{"compound": "vanadium molybdenum antimonide V3Mo3Sb2", "space_group": "R32, No. 155", "system": "(10-10) facet, d_slab = 10.1 Å", "method": "PBEsol", "density of states within about 0.2 eV of the Fermi level [states/eV per atom]": 0.872}
{"compound": "Mg2Pb2Se3Te", "space_group": "P1", "method": "r²SCAN", "lattice constant a [Å]": 4.169, "lattice constant b [Å]": 7.242, "lattice constant c [Å]": 7.589}